DFT results

Within DFT-r2SCAN, PbZrO3 (Amm2, No. 38) ([001] axis strained uniaxially by -0.75%) is found to have an electron effective mass m* of 0.35 m0.
ZnAl2Se4 (R-3m, No. 166) (+3% (0001) biaxial strain, out-of-plane dimension fixed) was studied in r2SCAN+D4, where its electron effective mass m* equals 0.19 m0.
SiBr4 (I-43m, No. 217) (pressure: 2 GPa) was studied in PBEsol+D3(BJ), where its electron effective mass m* equals 1.12 m0.
Within PBEsol+U, PbTiO3 (Amm2) is found to have an electron effective mass m* of 0.91 m0.